First-principles data

Formula & Symmetry & Case & Theory & Result \\
\hline
MnBaGe & P4/nmm, no. 129 & -2.4% biaxial strain in (001), no Poisson relaxation & GGA-PBE & mean distance to the nearest neighbour 2.794 Å; shortest distance from Mn to its first shell of neighbours 2.537 Å; longest distance from Mn to its first shell of neighbours 2.537 Å \\
Rb$_2$SiF$_6$ & Fm$\bar{3}$m, no. 225 & +1% axial strain along [111] at fixed cross-section & vdW-DF & theoretical smallest direct gap 7.140 eV \\
AlGaO$_3$ & R3, no. 146 & (0001) biaxial strain, ε = +1.5% & GGA-PBE & volume 10.1 Å³/atom \\
SnPb$_4$Te$_5$ & C2/m, no. 12 & (100) biaxial strain, ε = -0.5% & GGA-PBEsol & volume 32.8 Å³/atom \\